First-principles data

| formula | space group | system | functional | result |
|---|---|---|---|---|
| monoclinic Zr(AsO4)F | C2/m, monoclinic | evaluated at temperature T = 600 K | DFT-r2SCAN | frequency ω at which the normalized cumulative κ_L reaches 50% 71 cm^-1; frequency ω at which the normalized cumulative κ_L reaches 90% 371 cm^-1 |
| orthorhombic cadmium selenite | Pnma, orthorhombic | - | DFT-r2SCAN | average self-force constant of Cd 116 N/m; average self-force constant of Se 532 N/m; average self-force constant of O 209 N/m |